Computed values

| compound | case | functional | remark | result |
|---|---|---|---|---|
| NH2/H-terminated GaN(10-10) (one NH2 per surface Ga, one H per surface N) | reaction N-H* + Ti(NMe2)4 → N-Ti(NMe2)3* + HNMe2 (first ligand exchange), 0.99 nm² supercell | r2SCAN+rVV10 | not checked against measurements; includes a rearrangement after desorption | desorption energy of the gaseous byproduct -0.13 eV |
| amorphous Ta2O5 with 4.7 OH groups per square nanometer | reaction O-H* + O-Ti(OiPr)3* → (O)2Ti(OiPr)2* + iPrOH (later ligand exchange; following O-H* + Ti(OiPr)4 → O-Ti(OiPr)3* + iPrOH; the grafted Ti is bonded to two O and one OH of the surface), 1.27 nm² surface cell | r2SCAN+rVV10 | not checked against measurements; one patch of a glass that a learned potential made | desorption energy E_des (gaseous product) 1.86 eV |
| a-SiO2 surface, OH coverage 4.1 nm⁻² | etch step (*O)2Si(OH)2 + HF(g) + HF(g) → (*O)SiF(OH)2 + *OH + HF(g) (HF breaking the Si-O back bond, with a second HF as the proton's relay), initial first coordination shell of one Si: four O neighbors at 1.60, 1.63, 1.64, 1.64 Å, in-plane cell area 1.45 nm² | rev-vdW-DF2//r2SCAN+rVV10 | not checked against measurements; a better way to the gas may need less; one patch of a glass that a learned potential made; one site of one small amorphous model; the surface is metastable, as it has a lower form | desorption energy of the product molecule 0.22 eV |